First-principles data

Task: estimate the PW6B95-D3(BJ)//ωB97X-D3(BJ) result for the reactant complex of the gas-phase protolysis Hf(N(CH3)2)4 + N2H4 → Hf(N(CH3)2)3(NH2NH) + HN(CH3)2 (calculated as a singlet) (remark: not checked against measurements).
Answer: H(298 K) − ΣH(free reactants, 298 K) -53.1 kJ/mol

Q: What does r²SCAN with semicore states give for amorphous Ga-Zn oxide (Ga:Zn = 1:5) (defect-free) (remark: such values missed their lab check; a learned potential made the glass)?
A: The maximum mean magnitude of the ⁶⁷Zn nuclear quadrupole coupling constant C_Q over 7 quenched samples is 24.0 MHz, the 1σ sample-to-sample spread in the mean absolute ⁶⁷Zn quadrupolar coupling constant C_Q across 7 quenched samples is 0.7 MHz, the mean size of the quadrupole coupling C_Q of ⁷¹Ga, mean over 7 quenched samples is 16.7 MHz, the average magnitude of the ⁷¹Ga quadrupole coupling constant C_Q, minimum of 7 quenched samples is 14.6 MHz, the average magnitude of the ⁷¹Ga quadrupole coupling constant C_Q, maximum of 7 quenched samples is 19.6 MHz and the 1σ dispersion of the mean absolute C_Q(⁷¹Ga) over 7 quenched samples is 1.9 MHz.

Task: estimate the LDA on PBEsol geometries result for randomly placed Sn atoms on Ir sites in Ir (Fm-3m) (12.0 per 100 lattice sites).
Answer: Fermi-level DOS per atom 0.89 states/(eV atom)

Q: What does r²SCAN molecular dynamics give for one impact of a neutral 25 eV Ar atom on unsupported monolayer h-BN (incident along the normal, aimed at a point 0.1 Å from the middle of the widest gap between the top atoms, on a line that passes 1.35 Å from N at the top and 1.38 Å from B at the top, slab at 0 K, depths below the host's highest atom, negative above it) (remark: one trajectory, not a mean)?
A: The depth of the incident particle at 75.9 fs is -1.46 Å and the depth of the incident particle at 100.5 fs is -2.08 Å.

Task: estimate the PBEsol on HSE06 geometries result for the La_Zr-V_O complex in HZO (Pc) (polar orthorhombic phase, Hf and Zr in alternate (001) planes, charge 0, spin 1/2, on the O site with 1 Hf and 2 Zr at a mean 2.11 Å, about C1 symmetry, nucleus: Hf with 7 O at 2.03 to 2.26 Å, 3.51 Å from the atom with the most spin) (remark: the isotropic part lacks core polarization).
Answer: A_iso(¹⁷⁷Hf) 24.5 MHz and axial part (A∥ − A_iso)/2 of the ¹⁷⁷Hf hyperfine tensor 0.72 MHz

Task: estimate the G0W0@r²SCAN + r²SCAN relaxation energies result for the point defect La_C in orthorhombic silicon carbodiimide nitride (Aea2) (remark: less sure for a partly filled d or f shell; an unsure finite-size correction; a charge may not be stable; the host's gap may be too narrow; not converged with the cell's size; not checked against measurements).
Answer: trap level Et − Ev (2+/+) 2.37 eV

Task: estimate the rev-vdW-DF2 result for the reaction Hf(NH3)Cp2Cl* → HfCp2Cl* + NH3* on Hf/N-terminated HfN(100) (remark: this method puts whole depositions too far uphill).
Answer: energy change of the surface reaction, each species adsorbed on its own -1.48 eV

Task: estimate the RPBE//r²SCAN+rVV10 result for the ligand transfer Cl* + SiI(CH3)3 → I* + SiCl(CH3)3, which hands I to a top Ni atom (originally bonded to 5 Cl) on NiCl2(10-14) slab (surface unit cell of 1.44 nm²) (remark: not checked against measurements; includes a rearrangement after desorption).
Answer: desorption energy of the volatile product -1.00 eV

Task: estimate the r²SCAN-D4//ωB97X-D3(BJ) result for the encounter complex of TaCl5 and GeH2 preceding the gas-phase insertion that yields Ta(GeH2Cl)Cl4 (calculated as a singlet) (remark: not checked against measurements).
Answer: H(298 K) − ΣH(free reactants, 298 K) -111.7 kJ/mol

Q: What does r²SCAN with half a core hole give for an O atom (neighbours Zn at 1.89 Å (which has 4 O), Zn at 1.97 Å (4 O), In at 2.35 Å (6 O), In at 2.40 Å (6 O)) in amorphous 3:1:2 indium-gallium-zinc oxide (defect-free quenched configuration #7, spectral broadening 1 eV, measured ZnO peak used as the energy calibration standard) (remark: not checked against measurements; a learned potential made the glass)?
A: The O K-edge absorption intensity at the top of peak 1 of 3 (as a cross section) is 0.93 Mb, the oxygen K-edge photoabsorption cross section at peak 2 of 3 is 1.01 Mb and the absolute height of the 3rd of 3 oxygen K-edge absorption peaks is 0.44 Mb.

Task: estimate the harmonic transition-state theory on optB88-vdW//rev-vdW-DF2 result for the reaction CO* → C* + O* on Al/Cu-terminated θ-CuAl2(101) (remark: the same calculation in rev-vdW-DF2 missed its lab check on barriers; the surface itself rearranges).
Answer: log10 of the backward rate constant in site⁻¹ s⁻¹ at 300 °C and unit coverages -6.0

Task: estimate the r²SCAN with HSE06 band edges + a polaron self-interaction correction result for the point defect Sb_Se in cubic MgZn7Se8 (F-43m) (ordered-alloy host, Wyckoff position 16e, coordinated by 4 Zn atoms (mean bond length 2.47 Å)) (remark: may be too deep; the host's gap may be too narrow; this method missed its lab check).
Answer: trap level Et − Ev (0/−) 1.17 eV and trap depth Ec − Et (0/−) 1.32 eV

Task: estimate the HSE06-D3(BJ)//r²SCAN+rVV10 result for the reaction F* + H* → HF(g) (recombinative desorption) at facing atoms of two dimer rows (Si-F and Si-H) on otherwise H-covered Si(001)-2×1 (2.36 nm² cell) (remark: not checked against measurements).
Answer: energy of the separated products relative to the initial state 3.20 eV, reaction energy with the products still adsorbed 3.19 eV and E_des of the gas-phase product 0.01 eV

Q: What does DFT-r2SCAN give for the point defect Li_i in cubic trimolybdenum silicide (Pm-3n)?
A: The Bader charge on Li is 0.75 e, the Li magnetic moment is 0 μ_B, the defect relaxation volume is 11.2 Å^3, the shortest Li-Mo interatomic distance is 2.09 Å and the shortest Li-Si interatomic distance is 2.24 Å.

Q: What does r²SCAN-D4//ωB97X-D3(BJ) give for the gas-phase silylation Cu(hfac)(cod) + SiH4 → Cu(SiH3)(cod) + Hhfac (Hhfac: hexafluoroacetylacetone (enol), cod: 1,5-cyclooctadiene, hfac: hexafluoroacetylacetonate) (remark: not checked against measurements; the saddle lies below the separated products)?
A: The ΔH‡ (298 K, singlet path, vs. separated reactants) is 105.7 kJ/mol.

Q: What does PBEsol on HSE06 geometries give for the B_Mg-F_O complex in magnesium oxide (charge -1, spin 1/2, about Cs symmetry, nucleus: O with 1 B at 1.41 Å and 5 Mg at 2.01 to 2.42 Å, 1.41 Å from the atom with the most spin)?
A: The ¹⁷O isotropic hyperfine coupling constant is -4.83 MHz, the ¹⁷O anisotropic HFCC A_aniso (A∥ = A_iso + 2A_aniso) is -14.6 MHz, the eQV_zz/h at the ¹⁷O nucleus is 2.99 MHz and the site spin magnetisation (Voronoi-cell integration) is 0.084 electrons.

Task: estimate the ωB97X-D3(BJ) result for the product complex of the gas-phase ligand exchange WOCl4 + In(CH3)3 → WO(CH3)Cl3 + In(CH3)2Cl (singlet).
Answer: In–Cl separation for the bond created by the reaction 2.52 Å and MBO(In–Cl) for the bond formed during the reaction 0.49

Q: What does rev-vdW-DF2 on r²SCAN+rVV10 geometries give for one N2 molecule in a-SiOₓ (x = 1.75, Si40O70 model) (at one cell's bottleneck, in a ring of 7 Si and 7 O atoms, centred 1.9 Å from the nearest atom of the undisturbed glass, closest contact N to O 2.51 Å) (remark: not checked against measurements; the glass is a bond-switching model)?
A: The permeation barrier (highest point on the lowest-barrier path through the glass, relative to the free gas) is 1.35 eV and the diffusion barrier (highest point on the lowest-barrier path through the glass, relative to the lowest-energy site) is 1.57 eV.

Task: estimate the DD-r²SCAN result for the point defect Hf_Al in theta-alumina (6-fold O-coordinated Al site, mean distance 1.93 Å, total magnetic moment 0 μB for q = +1 and 1 μB for q = 0) (remark: such values missed their lab check).
Answer: relaxation energy in charge state +1, from the equilibrium geometry of charge state 0 1.71 eV, Huang–Rhys factor in charge state +1, starting from the geometry of charge state 0 39, accepting-mode phonon energy ħΩ for charge state +1, along the +1/0 configuration coordinate 38 meV, relaxation energy in charge state 0, from the equilibrium geometry of charge state +1 1.36 eV, Huang–Rhys factor in charge state 0, starting from the geometry of charge state +1 31 and accepting-mode phonon energy ħΩ for charge state 0, along the +1/0 configuration coordinate 36 meV

Task: estimate the r²SCAN+rVV10 result for a single Ir adatom on bare C54-TiSi2(001) (remark: this method missed its lab check on metal adatoms; a lower site may have been missed; the thin slab distorts; the surface is metastable, as it has a lower form; one such structure, met by chance).
Answer: adsorption energy relative to the gas-phase atom after incorporation into or restructuring of the surface -9.496 eV

Task: estimate the RPBE result for a single Ru adatom on Pt(111) with a quarter monolayer of I (remark: not checked against measurements; the adatom is only metastable, as it can enter the surface; the adatom is metastable, as it's lower once it enters or rearranges the surface; it may sink or react before it hops; functionals disagree on its spin; the added element's arrangement is assumed).
Answer: Ea for hopping along the fast-diffusion direction 0.371 eV

Task: estimate the RPBE//rev-vdW-DF2 result for the surface dissociation step CHCCH* + * → CHCC* + H* on Al/Ru-terminated RuAl(110) (remark: not checked against measurements).
Answer: energy change of the surface reaction, each species adsorbed on its own -0.22 eV

Task: estimate the transition-state theory on HSE06-D3(BJ)//r²SCAN+rVV10 with a ωB97M-V cluster correction result for the reaction N-H* + B(OiPr)3 → N-B(OiPr)2* + iPrOH (first ligand exchange) on NH2/NH-terminated β-Si3N4(0001) (6.0 and 6.0 nm⁻², respectively) (1.50 nm² surface cell) (remark: r2SCAN+rVV10 missed its lab check on barriers; a higher saddle may lie on the way).
Answer: log10(k/s⁻¹) from the adsorbed state at 100 °C -6.3, log10(k/s⁻¹) from the adsorbed state at 200 °C -2.3, log10(k/s⁻¹) from the adsorbed state at 300 °C 0.3 and log10(k/s⁻¹) from the adsorbed state at 400 °C 2.1

Task: estimate the DFT-HSE06 result for V_O–N complex near the a-Al2O3/a-InGaZnO4 interface (1.6 Å deep in a-InGaZnO4, measured from interface 2) (remark: one site in one model; the glass itself may hold the carrier; includes a wider rearrangement of the stack; an unsure charge correction; this method missed its lab check).
Answer: thermodynamic charge-state transition energy (+5/+4) measured from the valence band top of amorphous InGaZnO4 1.90 eV and thermodynamic charge-state transition energy (+4/-1) measured from the valence band top of amorphous InGaZnO4 2.14 eV